Simulation summary

At the GGA-PBEsol level, CdGaAlSe2TeS (space group P1) shows a computed Eg^dir of 1.419 eV.

At the vdW-DF3-opt2 level, C10H10Br6IN2P (space group No. 12) (P = 2 GPa) shows a computed Eg^dir of 0.481 eV.